{"formula": "Fd-3m PrMg2(111) on P-3m1 CaMg2Bi2(0001)", "xc": "r2SCAN+rVV10 with HSE06 band edges", "remark": "this method failed a lab check: a barrier's change between two metals on one substrate; 4f levels left out", "n-type barrier height [eV]": 0.264}
{"formula": "fcc Pd(111) contact to trigonal SiO2(10-10), lattice match 3", "measured": "Pd on SiO2 (amorphous): Schottky barrier for electrons = 4.2 eV (film)", "xc": "r2SCAN+rVV10 with HSE06 band edges", "remark": "this method failed a lab check: a barrier's change between two metals on one substrate", "n-type barrier height [eV]": 4.08, "p-type barrier height [eV]": 3.79}
{"formula": "cubic Lu2O3(110)/tetragonal HfO2(100)", "xc": "r2SCAN+rVV10 with HSE06 band edges", "valence band offset Ev(Lu2O3) − Ev(HfO2) [eV]": 0.0830, "conduction band offset Ec(Lu2O3) − Ec(HfO2) [eV]": -0.505}
{"formula": "tetragonal Ba2PbO4(001) on cubic BaSnO3(100), lattice match 4", "xc": "r2SCAN+rVV10", "ideal work of separation [J/m^2]": 1.16, "minimum interfacial distance [Å]": 2.00, "interface dipole Δ [eV]": -2.00}
{"formula": "ZnCdSe (Zn fraction 0.875)/ZnSeTe (Te fraction 0.3125) interface, strained to Zn0.875Cd0.125Se (001)", "xc": "HSE06 + spin-orbit coupling", "conduction band offset Ec(ZnSe0.6875Te0.3125) − Ec(Zn0.875Cd0.125Se) [eV]": 0.229, "valence band offset Ev(Zn0.875Cd0.125Se) − Ev(ZnSe0.6875Te0.3125) [eV]": -0.516, "computed band gap of Zn0.875Cd0.125Se [eV]": 2.14, "computed band gap of ZnSe0.6875Te0.3125 [eV]": 1.85}
{"formula": "Pm-3m PrCd(110) on Fm-3m Ca(110)", "xc": "r2SCAN+rVV10", "ideal work of separation [J/m^2]": 1.44, "minimum interfacial distance [Å]": 3.22, "contact potential [eV]": 0.448}
{"formula": "hexagonal C(0001) on tetragonal ZrSiS(001)", "xc": "r2SCAN+rVV10", "ideal work of separation [J/m^2]": 0.341, "minimum interfacial distance [Å]": 3.50, "contact potential [eV]": -0.530}
{"formula": "fluorite CaF2(110) on orthorhombic SrBi2Ta2O9(100)", "xc": "r2SCAN+rVV10", "minimum interfacial distance [Å]": 2.25}